compound & symmetry & system & method & remark & mean electron effective mass [electron masses] & experiment \\
\hline
Y2SiGeO7 & Cm & - & mBJ & - & 0.66 & - \\
ZnHgBr4 & - & sheet, +2.4% biaxial strain in its plane & LDA & doubtful & 0.44 & - \\
CuGaCl4 & Cmmm & under 4 GPa pressure & PBEsol+D3 & doubtful & 0.48 & - \\
AgCu5Cl6 & P3m1 & - & LDA & - & 0.20 & - \\
PbGeSSe & Pmc21 & -0.5% isotropic strain within the (010) plane & LAK & doubtful: it relaxed to a cell whose proportions differ from the given one's by over 8% & 0.39 & - \\
MgO & - & - & PBE+D3(BJ) & - & 0.35 & - \\
ordered Cd0.5Zn0.5F2 & - & sheet & PBEsol & - & 0.56 & - \\
InSc2BN4 & Cm & +1.5% isotropic strain within the (010) plane & PBEsol & - & 0.18 & - \\
α-B & R-3m & +2.4% shear deformation between [1-100] and [0001] & WC & doubtful & 0.70 & unstrained B (β-rhombohedral, R-3m): electron mass 4.5 m_e \\
ordered Mg0.5Zn0.5SnO3 & Pmc21 & - & LDA & - & 0.20 & - \\
antimonselite (Sb2Se3) & - & +3% (100) biaxial strain, out-of-plane dimension fixed & r2SCAN+D3(BJ) & - & 0.35 & unstrained Sb2Se3 (Pnma): electron mass 2.2 m_e \\
SbPO5 & C2/c & - & optB88-vdW & - & 0.65 & - \\
InAlSb2 & P-4m2 & +2.4% uniaxial strain along [001], other dimensions held & PBE+D4 & - & 0.03 & - \\
InGa4As5 & I-4m2 & -3% biaxial strain in the (110) plane & PBEsol & doubtful: the gap is so narrow that the bands may be inverted & 0.02 & - \\
ScTaO4 & P-4m2 & under 7.5 GPa pressure & LAK & doubtful & 0.71 & - \\
ordered W0.75Mo0.25O3 & Amm2 & +2.4% strain applied along the [010] axis & PBE & doubtful & 0.24 & - \\
Bi4Ti3O12 & C2/m & - & optB88-vdW & - & 0.44 & - \\
SrGeO3 & R32 & under 20 GPa pressure & PBEsol & - & 0.38 & - \\
ordered Ga0.25Al0.75N & Pm & +1% isotropic strain within the (010) plane & LDA & - & 0.28 & - \\
anatase (TiO2) & - & +1.5% isotropic strain within the (100) plane & r2SCAN & - & 0.65 & unstrained TiO2 (anatase, I41/amd): electron mass 1 m_e (approximate) \\
ordered SnS1.75Se0.25 & R3m & +1.2% isotropic strain within the (0001) plane & PW91 & - & 0.40 & - \\
ordered Mg0.5Zn0.5O & C2/m & -1.2% strain applied along the [100] axis & PBE+D3 & - & 0.27 & - \\
YSc2In2N5 & Imm2 & +2% (001) biaxial strain, out-of-plane dimension fixed & r2SCAN & - & 0.33 & - \\
HfZr3O8 & P-4m2 & - & PBE & - & 0.90 & - \\